Computed values

Formula & Space group & System & Functional & Remark & Result \\
\hline
Sc₂Zr₃In₃ & Pmmm & - & r2SCAN & - & Zr–In nearest-neighbor distance 3.10 Å; Sc–In nearest-neighbor distance 3.12 Å; minimum Zr–Zr interatomic distance 3.17 Å \\
NiPdGaF₆ & C2/c & - & r2SCAN+U & - & average spin moment per Ni atom including induced moments 2 Bohr magnetons; average spin moment per Pd atom including induced moments 1 Bohr magnetons \\
FeIr₅ & Cmmm & 193Ir Mössbauer effect & r2SCAN & - & mean isomer shift δ with respect to metallic iridium 0.25 mm/s \\
Ba₂HOAt & C2/m & - & r2SCAN+rVV10 & - & volume 29 Å³ per atom \\
K₂InAs₂ & C2/m & - & r2SCAN+rVV10 & - & mean Bader atomic volume of potassium 22.7 Å³; mean Bader atomic volume of indium 24.9 Å³; mean Bader atomic volume of arsenic 38.4 Å³ \\
La2Ir4GaSb3 & P-4m2 & - & r2SCAN & metallic, and in good metals electrons carry most of the heat & Pugh ratio (K/G) 2.99; compressional wave velocity 4.25 km/s; shear sound velocity 2.05 km/s; Debye-averaged speed of sound 2.30 km/s; θD 248 K; minimum phonon thermal conductivity 0.61 W/mK \\
Ca2ZnBiSb & Pmmn & - & r2SCAN+rVV10 & - & ⟨q_Bader⟩(Ca) 1.41 e; ⟨q_Bader⟩(Zn) 0.01 e; ⟨q_Bader⟩(Bi) -1.22 e; ⟨q_Bader⟩(Sb) -1.62 e \\
Zn₁₁In & I4₁/amd & - & r2SCAN & - & mean Bader atomic volume of zinc 15.1 Å³; mean Bader atomic volume of indium 23.8 Å³ \\
AcScAu2Ge2 & P-3m1 & - & HSE06 & - & calculated energy band gap 0.0 eV \\
K₅Te₃ & I4/m & - & r2SCAN+rVV10 & - & elastic constant C16 0.2 GPa \\
GaZrMoO₆ & P4₂nm & - & HSE06 & - & calculated smallest valence-to-conduction band separation at the same k-point 2.31 eV \\
AgFeP₂O₇ & P2₁/c & - & r2SCAN+U & - & effective electron mass at 12° to the [101] direction 46 m_e \\